First-principles data

At the transition-state theory on rev-vdW-DF2//r2SCAN+rVV10 (no better than guessing on published processes) level, the initial uptake of (2,4-dimethylpentadienyl)(ethylcyclopentadienyl)ruthenium after the inhibitor ethanol (100 Pa; a layer with a one-molecule gap in each cell wherever it stays) on bare TiN(100) surface relative to an amorphous Si₃N₄ surface with NH₂ and NH densities of 4.3 and 4.3 nm⁻² (precursor partial pressure 10 Pa) (remark: this method missed its lab check on sticking probabilities; first steps on ideal surfaces, not a film's selectivity; one patch of a glass that a learned potential made; the slab has a lower form; this approach missed its lab check on selectivity; uptake on Si3N4 is rough; uptake on TiN(100) is rough) shows a log₁₀ of the uptake selectivity ratio, TiN(100) over Si₃N₄, at 250 °C of -29.7 and a log₁₀ of the uptake selectivity ratio, TiN(100) over Si₃N₄, at 350 °C of -25.9.